According to PET-OMAD-S (machine-learned potential), wurtzite cadmium sulphide (space group P63mc) (-1.5% uniaxial strain along [1-100]) has a lowest zone-center optical phonon frequency (negative if imaginary) of 41.03 cm^-1. At the DFT-r2SCAN level, Al3W3Nb2TaTi3 (space group Imm2) (+1% biaxial strain in the (001) plane) shows a distance from Ta to its farthest first-shell neighbor of 2.780 Å and a strain perpendicular to the (001) plane of -1.303 %.